Simulation summary

Al6P5As (C2) / hybrid DFT (HSE06) / calculated band-gap energy 2.15 eV
(11-20) CoPdNi3 surface (R3m), 7.6 Å thick film / DFT (PBEsol) / calculated band-gap energy 0.00 eV
AgInSe2 (Pna21), (100) surface, 11.0 Å film / DFT (PBEsol) / calculated band-gap energy 0.75 eV [lab value: bulk AgInSe2 (chalcopyrite, I-42d): band gap = 1.24 eV (direct)]
AgCl (R3m), (11-20) surface, 8.4 Å film / HSE12 / calculated band-gap energy 3.43 eV [lab value: bulk AgCl (Fm-3m): band gap = 3.28 eV]
(010) TaPd2 surface (Immm), 7.7 Å thick film / HISS / calculated band-gap energy 0.00 eV
(100) Cs2ZrCl4Br2 surface (C2/m), 12.8 Å thick film / HSEsol / calculated band-gap energy 4.48 eV
Mg5Pd6Sn (P2/m), (001) surface, 6.6 Å film / hybrid DFT (HSE06) / calculated band-gap energy 0.00 eV
(001) La2Sb surface (P4/nmm), 9.0 Å thick film / r2SCAN+SOC / calculated band-gap energy 0.00 eV [lab value: bulk La2Sb (I4/mmm): band gap = 0 eV (a metal, no gap)]